First-principles data

With PET-OMAD-S (machine-learned potential), we obtain for In3Al3N4As2 (space group P3m1) an energy of formation of -0.27 eV per atom.
With SevenNet-l3i5 (machine-learned potential), we obtain for Y2Sc3N5 (space group R-3m) (remark: without LO-TO splitting) a top optical phonon of 609 cm⁻¹.
With DFT (PBEsol), we obtain for ordered K0.5Na0.5TaS3 (space group P4/mmm) a volume of 22.0 Å³ per atom.
With DFT (PBEsol), we obtain for molybdenum (Mo) (space group Fm-3m) (remark: doubtful: the cell is unstable against strain in DFT) an elastic constant C11 of 128.2 GPa, an elastic constant C12 of 317.8 GPa and an elastic constant C44 of 0.33 GPa.